Computed values

* Al substituting for Ti at the Σ5 (310)[001] symmetric tilt grain boundary in rock-salt TiN, one solute atom per 0.57 nm²: GGA-PBEsol (remark: not checked against measurements) impurity segregation energy at the most favourable site with respect to a substitutional lattice site in bulk TiN (negative = exothermic) -0.06 eV